First-principles data

[r²SCAN+U] tetragonal CdMn₃In₈O₁₆ (#115), temperature: 300, grain: 50: r2SCAN+U BTE 4ph share of heat-carrying phonon scattering at T = 300 K = 3.7 %, phonon mean free path at 50% cumulative lattice thermal conductivity at 300 K (BTE, r2SCAN+U) = 224.5 nm, normalised phonon thermal conductivity κ_ph/κ_ph,bulk at grain size d = 50 nm and T = 300 K (r2SCAN+U) = 30 %
[r²SCAN] monoclinic Zr₂CN (#12), (101) face: workfunction = 2.62 eV
[HSE06, on the structure from r²SCAN+U, of the electrons alone, at long wavelengths] tetragonal La₂NiO₄ (#138): refraction index = 2.145, birefringence magnitude = 0.072
[r²SCAN+rVV10] AsTe2 (P-3m1) (remark: with spin-orbit coupling): energy above the convex hull of competing phases = 31 meV per atom
[derived from AMSET without the carriers' screening of phonons (r²SCAN's bands fitted to HSE06's, with spin-orbit coupling), and from the phonons' Boltzmann equation (r²SCAN+rVV10)] TlInSe2 (I4/mcm): ZT at optimal n-type doping (T = 300 K, calculated κ_L) = 0.07
[r²SCAN+rVV10] triclinic nitrosonium hexafluorophosphate ((NO)(PF₆)) (#1), (011̄) face: surface energy γ = 0.18 J m⁻²
[G0W0@r²SCAN (with r²SCAN's spin-orbit coupling added)] orthopyroxene zinc metasilicate: calculated min. direct gap (G0W0, incl. SOC) = 6.68 eV, calculated G0W0+SOC direct–fundamental gap difference = 0.00 eV
[r²SCAN] Rb6PdGe4Cl24 (C2/m), (001) surface: surface energy γ = 0.02 J m⁻²